| crystal | space group | system | functional | density of states within about 0.4 eV of the Fermi level [states/eV per atom] |
|---|---|---|---|---|
| Ni₂CuAl₃ | No. 11 | neutral Ni-site vacancy (V(Ni)) (site 1 of 2), supercell of 24 atoms | r2SCAN | 0.291 |
| Ta5W2CN6 | P3m1 | Nb substituting for Ta (site 3 of 5), 6.67% Nb | PBEsol | 0.308 |
| Ta₅NbRu₆ | No. 12 | - | mBEEF | 0.648 |
| HfZr2TaSe8 | C2/m | Sb substituting for Se (site 4 of 4), 1 in 16 | r2SCAN+D3(BJ) | 0.341 |
| Zr3RhCu2Al3 | P31m | - | r2SCAN | 0.701 |
| MgHfPtZn | No. 216 | - | sX-LDA | 0.410 |
| Sc₇Ge₂Te₂ | No. 44 | neutral Te-on-Ge antisite (Te(Ge)), supercell of 33 atoms | HSEsol | 0.615 |
| BaSrRhGe | No. 160 | neutral N interstitial (Nᵢ), supercell of 28 atoms | PBEsol | 0.890 |